According to rev-vdW-DF2, the band of the bend of OH bonded to Al and Si (mixed with the rock of CH3 bonded to Al; the lower in wavenumber of 2 such; one mode per cell) at the reacting site after the step O-SiMe3* + AlMe3 → O-AlMe2* + SiMe4 (earlier: SiMe3(NMe2) binds at O-H and loses NMe2 as HNMe2) on (101)-oriented alpha-cristobalite SiO2 with 4.9 Q3 Si-OH surface sites per nm² (cell area 1.6 nm²) (remark: not checked against measurements; the product may have lower forms; less sure, as it couples to atoms that were held) has an IR intensity per cell with the field normal to the surface of 5.0 km/mol.